1. double perovskite LiLa2NbO6, at 300 K: DFT (r2SCAN) κL along a in a single 100 nm grain 1.8 W/(m·K), lattice thermal conductivity κL of an individual 100 nm crystallite along the b axis 1.4 W/(m·K), intragranular κ_lat along the c axis (grain size 100 nm) 1.8 W/(m·K)
2. K4EuP2S8 (space group #72), at 300 K: r2SCAN+rVV10 κL along a in a single 100 nm grain 0.53 W/(m·K), lattice thermal conductivity κL of an individual 100 nm crystallite along the b axis 0.36 W/(m·K), intragranular κ_lat along the c axis (grain size 100 nm) 0.68 W/(m·K)
3. Mg2NiTa2O8 (space group #15), at 600 K: r2SCAN+U κL along a in a single 100 nm grain 2.1 W/(m·K), lattice thermal conductivity κL of an individual 100 nm crystallite along the b axis 2.5 W/(m·K), intragranular κ_lat along the c axis (grain size 100 nm) 3.0 W/(m·K)
4. 4H-BaSrMn2O6, at 600 K: r2SCAN+U κL along a in a single 100 nm grain 2.1 W/(m·K), lattice thermal conductivity κL of an individual 100 nm crystallite along the b axis 2.1 W/(m·K), intragranular κ_lat along the c axis (grain size 100 nm) 2.6 W/(m·K)
5. Cu2HgSnSe3S (space group #8), at 300 K: DFT (r2SCAN) κL along a in a single 100 nm grain 1.0 W/(m·K), lattice thermal conductivity κL of an individual 100 nm crystallite along the b axis 0.99 W/(m·K), intragranular κ_lat along the c axis (grain size 100 nm) 0.85 W/(m·K)
6. Cs3TaS4 (space group #62), at 300 K: r2SCAN+rVV10 κL along a in a single 100 nm grain 0.24 W/(m·K), lattice thermal conductivity κL of an individual 100 nm crystallite along the b axis 0.28 W/(m·K), intragranular κ_lat along the c axis (grain size 100 nm) 0.23 W/(m·K)
7. LaPS (space group #62), at 600 K: DFT (r2SCAN) κL along a in a single 100 nm grain 1.9 W/(m·K), lattice thermal conductivity κL of an individual 100 nm crystallite along the b axis 2.9 W/(m·K), intragranular κ_lat along the c axis (grain size 100 nm) 1.1 W/(m·K)
8. Mg4TiN4 (space group P-1), at 300 K: DFT (r2SCAN) κL along a in a single 100 nm grain 8.1 W/(m·K), lattice thermal conductivity κL of an individual 100 nm crystallite along the b axis 8.5 W/(m·K), intragranular κ_lat along the c axis (grain size 100 nm) 7.7 W/(m·K)